First-principles data

| Formula | Space group | Method | Lowest zone-center optical phonon frequency (negative if imaginary) [cm⁻¹] | Average electronic part of the relative permittivity | Long-wavelength index of refraction (isotropic average) |
|---|---|---|---|---|---|
| rhombohedral Li$_{2}$TlPBr$_{6}$ | R-3 | r²SCAN | 28.28 | 4.308 | 2.075 |